crystal, space group, system, functional, result
LaPtP, "P-6m2, hexagonal", -, r²SCAN-L, E_form -1.5 eV per atom
Nb₇Ir, "I4/mmm, tetragonal", -, r2SCAN meta-GGA, computed Eg 0.0 eV
Cd₃MgS₃Se, "P3m1, trigonal", -, PET-OMAD-S+D3(BJ) (machine-learned potential), average lattice thermal conductivity at room temperature 4.884 W/(m·K); κ_lat ⊥ c at room temperature 5.735 W/(m·K); κph ∥ c at room temperature 3.181 W/(m·K); mean κ_lat of the monoisotopic crystal at room temperature 5.011 W/(m·K)
SrAg₂GaGe, "Imm2, orthorhombic", lattice parameters set to SrZn₂GaGe values, DFT (PBEsol), electronic DOS in a window of about ±0.2 eV centered on the Fermi energy 0.361 states/eV per atom; Drude plasma energy ħω_p averaged over directions 5.121 eV; directionally averaged resistivity–mean free path product 14.86 10⁻¹⁶ Ω m²
delafossite PdCoO₂, "R-3m, rhombohedral", under uniaxial strain of +1% in the [0001] direction, LDA (VWN), electronic DOS in a window of about ±0.2 eV centered on the Fermi energy 0.205 states/eV per atom; mean carrier speed at the Fermi energy 4.314 10⁵ m/s
AuCd-type NbPt, -, under uniaxial strain of -0.8% in the [001] direction, DFT (PBEsol), frequency of the lowest Γ-point optical mode (negative values denote imaginary frequencies) 87.88 cm-1
Ta₄Cr, "R-3m, rhombohedral", -, HSE03, frequency of the lowest Γ-point optical mode (negative values denote imaginary frequencies) 124.2 cm-1
MgHg₃O₄, "Cmcm, orthorhombic", -, DD-RSH-CAM, computed Eg 1.9 eV